Calculated properties

## elementary step AlCl3* → AlCl2* + Cl* on NiAl(110) (Al/Ni termination, Ni precoverage 22.4 nm⁻²), periodic surface cell of 0.94 square nanometres
r2SCAN+rVV10//rev-vdW-DF2 results
remark: the same calculation in rev-vdW-DF2 missed its lab check on clean surfaces' barriers; may include the slab's own magnetism
energy of the transition state relative to the gas-phase reactant: -2.91 eV
energy of the transition state less that on the clean surface, both relative to the gas: -1.39 eV

## vacuum-separated ZrO2 (101) slab containing 8 cation planes and constructed from the non-centrosymmetric orthorhombic structure (space group Pca2_1), polar axis along c, 3 O replaced by NH on each surface per 37 Å² cell
r2SCAN+rVV10 results
remark: not checked against measurements; it may have no barrier to the lower form; only metastable
change from the bulk in the spacing between cation layers 1 and 2 (counted from the polarization's positive face): -16.6 %
change from the bulk in the spacing between cation layers 2 and 3 (counted from the polarization's positive face): 4.3 %
change from the bulk in the spacing between cation layers 3 and 4 (counted from the polarization's positive face): 3.9 %
change from the bulk in the spacing between cation layers 4 and 5 (counted from the polarization's positive face): 0.3 %
change from the bulk in the spacing between cation layers 5 and 6 (counted from the polarization's positive face): 1.5 %
change from the bulk in the spacing between cation layers 6 and 7 (counted from the polarization's positive face): 5.8 %

## InP (F-43m) with Y on 3.12% of the In sites (6.1×10²⁰ cm⁻³), periodic array of neutral dopants, at the undoped r2SCAN+rVV10 lattice, no spin-orbit coupling
LAK on r2SCAN geometries results
remark: not checked against measurements
number of free carriers per dopant in the host's bands: 0.00

## amorphous SnO2, reaction Sn-O + HCl → Sn-Cl + H-O of one molecule with one Sn-O bond, at one 1.97 Å bond picked for a low product, with the attacked Sn bonded to 5 O, and the leaving O to 2 Sn at an angle of 142° to the bond
r2SCAN on r2SCAN+rVV10 geometries results
remark: the same calculation in r2SCAN+rVV10 missed its lab check on reaction energies; a learned potential made the glass; other bonds change too; the search is unsure in glasses with a metal; the molecule falls apart with no barrier; the attacked bond doesn't fully break
reaction energy (from the free gas and the empty glass, negative if favourable): -0.12 eV

## step Al(C2H5)3Cl* + Cu* -> Al(C2H5)2Cl* + Cu(C2H5)* over Al/Cu-terminated θ CuAl2(101)
r2SCAN+rVV10//rev-vdW-DF2 results
remark: this method puts whole depositions too far uphill
reaction energy (each species adsorbed separately): -0.81 eV

## bare (100) face of TiN, F atom (in C5H2F5O2; bonded to C, and to Ti of the surface) of reacted hexafluoroacetylacetone (enol) (split into C5H2F5O2 (on Ti) and F (on Ti)), surface coverage 0.86 nm⁻²
PBEsol ΔSCF on r2SCAN+rVV10 geometries results
remark: not checked against measurements; other products may be lower
core-level F 1s binding-energy shift (relative to F bonded to C in gaseous Hhfac, F-C 1.35 Å, after adding the adsorbate-free surface's work function): -3.63 eV

## amorphous indium gallium oxide with an atomic In:Ga ratio of 2:1, In atom (bonded to 6 O; 3.90 Å from the defect) at an O vacancy (charge +2; the missing O was bonded to 3 Ga; nearest metals Ga at 2.2 Å, Ga at 2.5 Å, Ga at 2.6 Å, Ga at 2.8 Å and Ga at 3.1 Å)
HSE06 on r2SCAN geometries results
remark: such values missed their lab check, which had only other elements; a learned potential made the glass; the structure isn't a minimum in HSE06; the sign means little, as η is near 1
quadrupole coupling C_Q of ¹¹⁵In: -194 MHz

## Si vacancy containing 2 H atoms close to the interface between Si3N4 and the underlying Si(001), in the silicon, 1.2 Å away from interface 1
HSE results
remark: one site in one model
net spin moment (charge state -2): 0.00 μB